A carbon dopant on an oxygen site neighboring a magnesium dopant on a silicon site in α-quartz silicon dioxide (lowest-energy configuration for each charge state) was studied in HSE06 (remark: the spin is unsure; depends on the cell's size; its two charges lie on unlike sites or axes; not checked against measurements), where its pressure coefficient of ε(0/-1) − EV equals 62 meV/GPa and its shift per unit pressure of the (0/-1) trap depth measured from the conduction band edge, EC − ET equals 43 meV/GPa.